Sn₄Pd₃Ag₆Cu₃ (Cm) | GAM (remark: doubtful: it includes the strain energy of another functional's geometry) | energy of mixing from Cu3Ag3Sn2 and Ag3Pd3Sn2 in the Pmm2 structure -13.17 meV/atom